YZnPO (space group R-3m)
functional: r²SCAN
per-axis rms displacement of Y atoms from equilibrium at 298 K: 0.069 Å
per-axis rms displacement of Zn atoms from equilibrium at 298 K: 0.092 Å
per-axis rms displacement of P atoms from equilibrium at 298 K: 0.077 Å
per-axis rms displacement of O atoms from equilibrium at 298 K: 0.078 Å

NiTe (space group R-3m)
functional: r2SCAN+rVV10
per-axis rms displacement of Ni atoms from equilibrium at 298 K: 0.100 Å
per-axis rms displacement of Te atoms from equilibrium at 298 K: 0.100 Å

SrCa2Sb2 (space group P-3m1)
functional: r2SCAN+rVV10
per-axis rms displacement of Sr atoms from equilibrium at 298 K: 0.118 Å
per-axis rms displacement of Ca atoms from equilibrium at 298 K: 0.117 Å
per-axis rms displacement of Sb atoms from equilibrium at 298 K: 0.109 Å

NiCoP2O7 (space group C2)
functional: r2SCAN+U
per-axis rms displacement of Ni atoms from equilibrium at 298 K: 0.079 Å
per-axis rms displacement of Co atoms from equilibrium at 298 K: 0.093 Å
per-axis rms displacement of P atoms from equilibrium at 298 K: 0.069 Å
per-axis rms displacement of O atoms from equilibrium at 298 K: 0.106 Å

Ni2GaSeS2 (space group P1)
functional: r²SCAN
per-axis rms displacement of Ni atoms from equilibrium at 298 K: 0.109 Å
per-axis rms displacement of Ga atoms from equilibrium at 298 K: 0.100 Å
per-axis rms displacement of Se atoms from equilibrium at 298 K: 0.092 Å
per-axis rms displacement of S atoms from equilibrium at 298 K: 0.099 Å

SrSnS3 (space group Cmcm)
functional: r²SCAN
per-axis rms displacement of Sr atoms from equilibrium at 298 K: 0.104 Å
per-axis rms displacement of Sn atoms from equilibrium at 298 K: 0.088 Å
per-axis rms displacement of S atoms from equilibrium at 298 K: 0.096 Å

Ba2As2O5 (space group P2_1/c)
functional: r²SCAN
per-axis rms displacement of Ba atoms from equilibrium at 298 K: 0.105 Å
per-axis rms displacement of As atoms from equilibrium at 298 K: 0.100 Å
per-axis rms displacement of O atoms from equilibrium at 298 K: 0.130 Å

TaFeSi (space group Pnma)
functional: r²SCAN
per-axis rms displacement of Ta atoms from equilibrium at 298 K: 0.057 Å
per-axis rms displacement of Fe atoms from equilibrium at 298 K: 0.065 Å
per-axis rms displacement of Si atoms from equilibrium at 298 K: 0.063 Å

SrSnS2 (space group P2_1/c)
functional: r2SCAN+rVV10
per-axis rms displacement of Sr atoms from equilibrium at 298 K: 0.112 Å
per-axis rms displacement of Sn atoms from equilibrium at 298 K: 0.114 Å
per-axis rms displacement of S atoms from equilibrium at 298 K: 0.111 Å

HfP2S6 (space group P4_2/m)
functional: r²SCAN
per-axis rms displacement of Hf atoms from equilibrium at 298 K: 0.108 Å
per-axis rms displacement of P atoms from equilibrium at 298 K: 0.106 Å
per-axis rms displacement of S atoms from equilibrium at 298 K: 0.128 Å

Na2PdO3 (space group C2/m)
functional: r²SCAN
per-axis rms displacement of Na atoms from equilibrium at 298 K: 0.094 Å
per-axis rms displacement of Pd atoms from equilibrium at 298 K: 0.056 Å
per-axis rms displacement of O atoms from equilibrium at 298 K: 0.074 Å

ScGe3 (space group Cmcm)
functional: r²SCAN
per-axis rms displacement of Sc atoms from equilibrium at 298 K: 0.076 Å
per-axis rms displacement of Ge atoms from equilibrium at 298 K: 0.085 Å

La2MnN3 (space group Immm)
functional: r²SCAN
per-axis rms displacement of La atoms from equilibrium at 298 K: 0.066 Å
per-axis rms displacement of Mn atoms from equilibrium at 298 K: 0.068 Å
per-axis rms displacement of N atoms from equilibrium at 298 K: 0.083 Å

CuMg14AlO16 (space group P4/mmm)
functional: r²SCAN
per-axis rms displacement of Cu atoms from equilibrium at 298 K: 0.100 Å
per-axis rms displacement of Mg atoms from equilibrium at 298 K: 0.066 Å
per-axis rms displacement of Al atoms from equilibrium at 298 K: 0.071 Å
per-axis rms displacement of O atoms from equilibrium at 298 K: 0.065 Å

Li3UO4 (space group I4/mmm)
functional: r2SCAN+U
per-axis rms displacement of Li atoms from equilibrium at 298 K: 0.144 Å
per-axis rms displacement of U atoms from equilibrium at 298 K: 0.062 Å
per-axis rms displacement of O atoms from equilibrium at 298 K: 0.095 Å

Ca2InVO6 (space group P2_1/c)
functional: r²SCAN
per-axis rms displacement of Ca atoms from equilibrium at 298 K: 0.088 Å
per-axis rms displacement of In atoms from equilibrium at 298 K: 0.063 Å
per-axis rms displacement of V atoms from equilibrium at 298 K: 0.067 Å
per-axis rms displacement of O atoms from equilibrium at 298 K: 0.084 Å